r²SCAN predicts that NiRh2Zn4 (I4/mmm) has a unscreened plasma energy of free electrons of 4.14 eV, a least unscreened plasma energy over polarisations of 3.54 eV, a lowest plasmon of 13.44 eV, a plasmonic quality −ε1/ε2 at 633 nm of 0.38, a sunlight absorbed by an opaque piece of 40 % and a daylight through a 10 nm film of 26 %.
r²SCAN predicts that Ba4AgAuO (Cmcm) has a unscreened plasma energy of free electrons of 2.26 eV, a least unscreened plasma energy over polarisations of 1.55 eV, a plasmonic quality −ε1/ε2 at 633 nm of 0.33, a sunlight absorbed by an opaque piece of 49 %, a daylight through a 10 nm film of 61 % and a width of hyperbolic range of 0.00 eV.
r2SCAN+rVV10 gives Ba3Ni2Sb4 (C2/m) a unscreened plasma energy of free electrons of 2.77 eV, a least unscreened plasma energy over polarisations of 1.13 eV, a lowest plasmon of 11.33 eV, a sunlight absorbed by an opaque piece of 60 %, a daylight through a 10 nm film of 46 % and a width of hyperbolic range of 0.24 eV.
r²SCAN predicts that Ca3Ni2Ga4 (C2/m) has a unscreened plasma energy of free electrons of 3.09 eV, a least unscreened plasma energy over polarisations of 2.12 eV, a lowest plasmon of 12.91 eV, a plasmonic quality −ε1/ε2 at 633 nm of 0.43, a sunlight absorbed by an opaque piece of 40 % and a daylight through a 10 nm film of 31 %.
r²SCAN predicts that Ba2Ga2Ge (C2/m) has a unscreened plasma energy of free electrons of 2.36 eV, a least unscreened plasma energy over polarisations of 1.57 eV, a lowest plasmon of 10.63 eV, a sunlight absorbed by an opaque piece of 54 %, a daylight through a 10 nm film of 31 % and a width of hyperbolic range of 0.00 eV.
r²SCAN gives TiPt6Zn5 (C2/m) a unscreened plasma energy of free electrons of 4.28 eV, a least unscreened plasma energy over polarisations of 3.43 eV, a sunlight absorbed by an opaque piece of 40 %, a daylight through a 10 nm film of 18 %, a width of hyperbolic range of 0.00 eV and a mean interband ε2 from 800 to 2500 nm of 40.
r²SCAN predicts that Cu4Zn3 (R-3) has a unscreened plasma energy of free electrons of 9.24 eV, a lowest plasmon of 2.71 eV, a width of clear window above plasmon of 0.00 eV, a plasmonic quality −ε1/ε2 at 633 nm of 9.3, a sunlight absorbed by an opaque piece of 15 % and a daylight through a 10 nm film of 63 %.
r²SCAN gives RuPdGa2 (P4/mmm) a unscreened plasma energy of free electrons of 5.28 eV, a least unscreened plasma energy over polarisations of 5.15 eV, a lowest plasmon of 19.19 eV, a sunlight absorbed by an opaque piece of 47 %, a daylight through a 10 nm film of 31 % and a width of hyperbolic range of 0.00 eV.
r²SCAN predicts that MgZn2Ga3 (R-3m) has a unscreened plasma energy of free electrons of 7.49 eV, a least unscreened plasma energy over polarisations of 5.63 eV, a lowest plasmon of 13.25 eV, a plasmonic quality −ε1/ε2 at 633 nm of 1.5, a sunlight absorbed by an opaque piece of 16 % and a daylight through a 10 nm film of 12 %.
r²SCAN predicts that TiCoRuSn (F-43m) has a unscreened plasma energy of free electrons of 2.90 eV, a lowest plasmon of 19.45 eV, a sunlight absorbed by an opaque piece of 50 %, a daylight through a 10 nm film of 18 % and a mean interband ε2 from 800 to 2500 nm of 16.
r²SCAN predicts that Ca2Ag (Pnma) has a unscreened plasma energy of free electrons of 3.65 eV, a least unscreened plasma energy over polarisations of 3.51 eV, a lowest plasmon of 4.05 eV, a width of clear window above plasmon of 0.00 eV, a plasmonic quality −ε1/ε2 at 633 nm of 1.8 and a sunlight absorbed by an opaque piece of 24 %.
r²SCAN predicts that Sc4GeC2Sb (P-6m2) has a unscreened plasma energy of free electrons of 4.67 eV, a least unscreened plasma energy over polarisations of 0.97 eV, a lowest plasmon of 14.80 eV, a plasmonic quality −ε1/ε2 at 633 nm of 0.12, a sunlight absorbed by an opaque piece of 46 % and a daylight through a 10 nm film of 32 %.
r²SCAN gives Sr2Ir3CuSb4 (P-4m2) a unscreened plasma energy of free electrons of 4.13 eV, a least unscreened plasma energy over polarisations of 2.72 eV, a lowest plasmon of 14.78 eV, a plasmonic quality −ε1/ε2 at 633 nm of 0.44, a sunlight absorbed by an opaque piece of 44 % and a daylight through a 10 nm film of 46 %.
r²SCAN gives LaAg3Ga2 (C2/m) a unscreened plasma energy of free electrons of 3.98 eV, a least unscreened plasma energy over polarisations of 3.40 eV, a lowest plasmon of 10.96 eV, a plasmonic quality −ε1/ε2 at 633 nm of 0.48, a sunlight absorbed by an opaque piece of 35 % and a daylight through a 10 nm film of 32 %.
r²SCAN gives CoPdRhS4 (Imma) a unscreened plasma energy of free electrons of 2.49 eV, a least unscreened plasma energy over polarisations of 2.03 eV, a lowest plasmon of 21.57 eV, a sunlight absorbed by an opaque piece of 54 %, a daylight through a 10 nm film of 28 % and a width of hyperbolic range of 0.00 eV.
r²SCAN predicts that CaScGa3 (Cmcm) has a unscreened plasma energy of free electrons of 3.53 eV, a least unscreened plasma energy over polarisations of 2.24 eV, a lowest plasmon of 13.86 eV, a plasmonic quality −ε1/ε2 at 633 nm of 0.00, a sunlight absorbed by an opaque piece of 45 % and a daylight through a 10 nm film of 30 %.
r²SCAN gives Ca3IrAg2 (Cmmm) a unscreened plasma energy of free electrons of 3.99 eV, a least unscreened plasma energy over polarisations of 3.88 eV, a lowest plasmon of 10.82 eV, a plasmonic quality −ε1/ε2 at 633 nm of 0.93, a sunlight absorbed by an opaque piece of 33 % and a daylight through a 10 nm film of 39 %.
r²SCAN gives Mg4RhPtSn2 (P-6m2) a unscreened plasma energy of free electrons of 4.65 eV, a least unscreened plasma energy over polarisations of 1.33 eV, a lowest plasmon of 13.77 eV, a sunlight absorbed by an opaque piece of 46 %, a daylight through a 10 nm film of 29 % and a width of hyperbolic range of 0.65 eV.
r²SCAN gives La2NiGa (P2_1/m) a unscreened plasma energy of free electrons of 2.62 eV, a least unscreened plasma energy over polarisations of 2.12 eV, a lowest plasmon of 12.15 eV, a sunlight absorbed by an opaque piece of 44 %, a daylight through a 10 nm film of 22 % and a width of hyperbolic range of 0.00 eV.
r2SCAN+rVV10 gives SrPtAuBi2 (P21/m) a unscreened plasma energy of free electrons of 3.36 eV, a least unscreened plasma energy over polarisations of 2.41 eV, a lowest plasmon of 11.45 eV, a plasmonic quality −ε1/ε2 at 633 nm of 0.07, a sunlight absorbed by an opaque piece of 45 % and a daylight through a 10 nm film of 31 %.
r²SCAN predicts that Pd3PtZn (C2/c) has a unscreened plasma energy of free electrons of 3.30 eV, a least unscreened plasma energy over polarisations of 2.72 eV, a plasmonic quality −ε1/ε2 at 633 nm of 0.55, a sunlight absorbed by an opaque piece of 32 %, a daylight through a 10 nm film of 21 % and a width of hyperbolic range of 0.00 eV.
r²SCAN predicts that Ca3Pd7As4 (C2/m) has a unscreened plasma energy of free electrons of 2.69 eV, a least unscreened plasma energy over polarisations of 2.18 eV, a lowest plasmon of 14.00 eV, a sunlight absorbed by an opaque piece of 48 %, a daylight through a 10 nm film of 33 % and a width of hyperbolic range of 0.00 eV.
r²SCAN gives ScPtCu4 (F-43m) a unscreened plasma energy of free electrons of 4.53 eV, a lowest plasmon of 12.36 eV, a sunlight absorbed by an opaque piece of 40 %, a daylight through a 10 nm film of 24 % and a mean interband ε2 from 800 to 2500 nm of 38.
r²SCAN gives hafnium digermanide (HfGe2) (P6_222) a unscreened plasma energy of free electrons of 5.27 eV, a least unscreened plasma energy over polarisations of 5.02 eV, a lowest plasmon of 18.56 eV, a sunlight absorbed by an opaque piece of 38 %, a daylight through a 10 nm film of 15 % and a width of hyperbolic range of 0.00 eV.
r2SCAN+rVV10 gives CaCoSi (P4/nmm) a unscreened plasma energy of free electrons of 3.86 eV, a least unscreened plasma energy over polarisations of 3.59 eV, a lowest plasmon of 7.92 eV, a plasmonic quality −ε1/ε2 at 633 nm of 0.31, a sunlight absorbed by an opaque piece of 49 % and a daylight through a 10 nm film of 42 %.
r²SCAN gives Ba3Sr3Au4 (Amm2) a unscreened plasma energy of free electrons of 2.20 eV, a least unscreened plasma energy over polarisations of 1.98 eV, a lowest plasmon of 3.13 eV, a width of clear window above plasmon of 0.00 eV, a plasmonic quality −ε1/ε2 at 633 nm of 0.79 and a sunlight absorbed by an opaque piece of 37 %.
r²SCAN predicts that LaTi4N6 (Cmcm) has a unscreened plasma energy of free electrons of 2.50 eV, a least unscreened plasma energy over polarisations of 1.40 eV, a lowest plasmon of 12.64 eV, a sunlight absorbed by an opaque piece of 64 %, a daylight through a 10 nm film of 47 % and a width of hyperbolic range of 0.34 eV.
r2SCAN+rVV10 predicts that La6Ge2AsSe3 (C2/m) has a unscreened plasma energy of free electrons of 2.76 eV, a least unscreened plasma energy over polarisations of 2.68 eV, a lowest plasmon of 11.93 eV, a sunlight absorbed by an opaque piece of 67 %, a daylight through a 10 nm film of 52 % and a width of hyperbolic range of 0.00 eV.
r²SCAN gives Ca5Al (Cmmm) a unscreened plasma energy of free electrons of 2.76 eV, a least unscreened plasma energy over polarisations of 2.46 eV, a lowest plasmon of 9.64 eV, a plasmonic quality −ε1/ε2 at 633 nm of 0.86, a sunlight absorbed by an opaque piece of 35 % and a daylight through a 10 nm film of 47 %.
r²SCAN predicts that ZrTa3Co2 (Fmm2) has a unscreened plasma energy of free electrons of 2.98 eV, a least unscreened plasma energy over polarisations of 2.65 eV, a lowest plasmon of 19.95 eV, a plasmonic quality −ε1/ε2 at 633 nm of 0.14, a sunlight absorbed by an opaque piece of 37 % and a daylight through a 10 nm film of 18 %.
r²SCAN gives Au4BiSb (Amm2) a unscreened plasma energy of free electrons of 5.25 eV, a least unscreened plasma energy over polarisations of 4.64 eV, a lowest plasmon of 10.76 eV, a plasmonic quality −ε1/ε2 at 633 nm of 0.42, a sunlight absorbed by an opaque piece of 34 % and a daylight through a 10 nm film of 23 %.
r²SCAN gives Hf5Ru4Zn (P4/mmm) a unscreened plasma energy of free electrons of 2.60 eV, a least unscreened plasma energy over polarisations of 1.91 eV, a lowest plasmon of 13.23 eV, a sunlight absorbed by an opaque piece of 46 %, a daylight through a 10 nm film of 20 % and a width of hyperbolic range of 0.00 eV.